DFT results

PBEsol + Landauer transport run on Cl-decorated Σ3 (112)[1-10] coherent twin boundary of bcc Mo, substituting for Mo, 2.74 solute atoms per nm² (remark: the same calculation in r2SCAN missed its lab check on pure metals' clean boundaries) finished: Δγ_GB (specific resistance change from the clean GB) = 0.247 fΩ m², resistance-area product = 0.889 fΩ m², average electron reflection coefficient = 52.4 %, conductance per area from the Landauer formula = 0.5899 ×10¹⁵ S/m²